First-principles data

Formula, Symmetry, Case, Theory, Remark, Result
"initially bare Si(100), with buckled dimers (p(2×2)), then modified (added Cl: 3.4 per nm²)", -, "recoil ejection of SiCl from the surface, kick along the outward normal to the group SiCl as a whole, which has 3 Si-Si bonds to the surface and whose Si lies 1.94 Å below the highest atom, 1.18 nm² cell at 0 K", RPBE on r2SCAN geometries, the same calculation in r2SCAN missed its lab check on differences between elements' cohesive energies, frozen-fragment dissociation energy for loss of neutral SiCl 5.18 eV
gaseous Ru(CO)(PH3)⁻, -, "doublet, anion of: carbonyl(phosphine)ruthenium", ωB97X-D3(BJ), -, r(Ru-C) 1.836 Å; r(Ru-P) 2.243 Å; angle C-Ru-P 150 °
Ge-doped orthorhombic Pbcn HfO2 with 18.8% of cation sites doped, -, "stress-free, Hf26Ge6O64 SQS supercell, one configuration", DFT-r2SCAN, not checked against measurements, shortest cell edge in the pseudocubic setting 4.828 Å; second-longest pseudocubic lattice parameter 5.122 Å; longest cell edge in the pseudocubic setting 5.627 Å
interstitial hydrogen in amorphous indium gallium zinc oxide (In:Ga:Zn = 2:1:3), -, average of 8 sites where the hydroxyl oxygen has 2 In and 1 Zn neighbors, DFT-HSE06, a learned potential made the glass; not checked against measurements, "E_a,min (single proton hop to another O, q = +1) 0.53 eV"
α-cristobalite SiO2 cut along the (101) plane and hydroxylated to 4.9 Q³ Si–OH groups per nm², -, "etch step (*O)2HfF2 + HCl(g) → (*O)HfClF2···*OH (HCl adding across the Hf-O back bond; once the site has reacted with 1 HF; Hf in place of the reacting Si atom; the site also has a dative bond to *OH), 1.63 nm² surface cell", HSE06-D3(BJ)//r2SCAN+rVV10, -, "calculated E_g of the thin slab before reaction, surface states included 7.62 eV; energy of the highest occupied state of the initial slab, referenced to vacuum -9.23 eV; pre-reaction lowest unoccupied energy level of the slab with respect to vacuum -1.62 eV; calculated transition-state bandgap of the thin slab with surface states 7.66 eV; calculated E_gap (thin slab, incl. surface states, products adsorbed) 7.16 eV"
Ru2Al3, I4/mmm, "W on Al's site, the 2a Al site", DFT-r2SCAN, -, relaxation volume in a 245-site supercell 2.8 Å^3; nearest defect atom–Ru distance 2.64 Å; Bader net charge of the tungsten atom forming the defect 0.82 e
Si on the Sc sublattice at the Σ5 (310)[001] symmetric tilt GB of Cu3Au-type Al3Sc, -, "one Sc atom replaced by solute per 1.06 nm² of GB, 3.1 Å from the boundary plane", DFT-r2SCAN, not checked against measurements, energy of the segregated solute minus that of the solute on a substitutional site in bulk Al3Sc -0.70 eV
the reaction Ru(dmbd)(CO)2* → Ru(CO)2* + dmbd* on Ru(10-11), -, "dmbd: 2,3-dimethylbutadiene", harmonic transition-state theory on RPBE//rev-vdW-DF2, DFT didn't follow the whole path, "log10 of the forward rate constant in s⁻¹ at 200 °C -1.3; log10 of the forward rate constant in s⁻¹ at 300 °C 1.0; log10 of the forward rate constant in s⁻¹ at 400 °C 2.7; log10 of the reverse rate constant in s⁻¹ at 300 °C, per site at unit coverages -0.9"
single gas-phase pair of neutral B and Hf atoms, -, "lowest state found, E(AB) − E(A) − E(B)", scalar-relativistic Hartree-Fock, not checked against measurements, potential energy of interaction with the atoms 0.15 Å apart 10611.6 eV; potential energy of interaction with the atoms 0.2 Å apart 5840.6 eV; potential energy of interaction with the atoms 0.25 Å apart 3537.5 eV; potential energy of interaction with the atoms 0.3 Å apart 2302.2 eV; potential energy of interaction with the atoms 0.35 Å apart 1563.3 eV; potential energy of interaction with the atoms 0.4 Å apart 1088.0 eV
AlN(0001) surface terminated by NH2 on three quarters of the top Al and by NH3 on the remaining quarter, -, "reaction Ru(chd)(CO)3 → Ru(chd)(CO)2* + CO (Ru(chd)(CO)3 = tricarbonyl(1,3-cyclohexadiene)ruthenium), 1.00 nm² supercell, gas pressure 10 Pa", transition-state theory on ωB97M-V//r2SCAN+rVV10, r2SCAN+rVV10 missed its lab check on sticking probabilities; the polar slab has an unscreened field, "activation energy for reaction out of the adsorbed state from the Arrhenius equation at 250 °C 2.01 eV; log10 of the first-order rate constant for reaction of the adsorbed species, in s⁻¹, at 250 °C -5.8; base-10 logarithm of the reverse rate coefficient in s⁻¹ at 250 °C 11.8; log10 of the reactive sticking coefficient at 250 °C -18.0"
the 180° domain wall on (010) in polar orthorhombic (Pca21) HfO2, -, "with the tetragonal pattern kept and the polar layers shifted by half a cell, at -3% biaxial strain across the polar axis", r2SCAN+rVV10, not checked against measurements, "calculated bandgap (of a single domain, on the supercell's k-mesh) 4.90 eV; calculated bandgap (with the walls, on the supercell's k-mesh) 4.83 eV; VBM shift relative to a single domain 0.08 eV; conduction band minimum relative to that of a single domain 0.01 eV"
amorphous SiC:H with a hydrogen content of 42 at.% (simulation cell Si40C44H60), -, "one HF molecule, bottleneck aperture in one simulation box, ringed by 12 Si and 12 C atoms, centered 1.52 Å from the closest atom of the empty glass, 1.15 Å H-to-H closest contact", r2SCAN+rVV10, the glass is a bond-switching model, "jump length across the barrier 4.1 Å; largest shift in position of a glass atom from before to after the hop 0.3 Å; diffusion barrier of that individual hop from its less stable site, with coarser settings 0.68 eV; single-jump E_a from the more stable side (coarser settings) 1.00 eV"
gaseous Co(CO)2(NO)(NCMe), -, name: (acetonitrile)dicarbonyl(nitrosyl)cobalt, ωB97M-V without VV10//ωB97X-D3(BJ), not checked against measurements; spin-contaminated, mean static electronic polarizability volume α′ 16.5 Å^3
single gas-phase pair of neutral Cl and Ir atoms, -, "classical trajectories on the repulsive branch of the lowest potential curve found, Cl impinging on stationary Ir, laboratory impact energy", scalar-relativistic r2SCAN, not checked against measurements, nuclear contribution to the stopping cross section at 118 eV 125 eV Å²; nuclear contribution to the stopping cross section at 355 eV 241 eV Å²; nuclear contribution to the stopping cross section at 1184 eV 440 eV Å²; nuclear contribution to the stopping cross section at 3553 eV 679 eV Å²
amorphous InGaZnO4, -, "O atom (bonded to 2 In and 1 Ga; 2.97 Å from the defect) at an O vacancy holding two H (charge +2; as one H on metal and a hydroxyl; the missing O was bonded to 2 In and 1 Ga; nearest metals Ga at 1.8 Å, In at 2.1 Å, In at 3.0 Å, Ga at 3.7 Å and Ga at 3.7 Å)", DFT-r2SCAN, "not checked against measurements; a learned potential made the glass; without the cell's charged background, about 0.2 eV higher per unit of positive charge; with the core hole its sign may differ", "O 1s BE shift (initial state only) vs. mean O BE of the defect-free film 0.18 eV; O 1s binding energy shift in the initial-state approximation, relative to the same atom without the defect 0.07 eV"
copper dialuminide, I4/mcm, "randomly located nitrogen interstitial defects (N_i), 2.9 defects per 100 lattice sites", DFT-PBEsol, -, minimum interatomic distance r_min for N-N pairs 4.42 Å; minimum N–Cu nearest-neighbor distance 2.99 Å; minimum N–Al nearest-neighbor distance 1.87 Å; minimum interatomic distance r_min for Cu-Cu pairs 2.36 Å; minimum Cu–Al nearest-neighbor distance 2.48 Å; minimum interatomic distance r_min for Al-Al pairs 2.62 Å